DFT results

We ran PBEsol+SOC on SnFeCe3 (Pm-3m, cubic) and found that its density of states within about 0.2 eV of the Fermi energy is 3.739 states/eV per atom, its maximum atom-resolved spin moment is 0.306 μ_B and its maximum magnitude of the site-projected orbital moment is 0.266 μ_B. We ran PET-OMAD-S (machine-learned potential) on TaVS5 (P-1) and found that its B_0 is 54 GPa.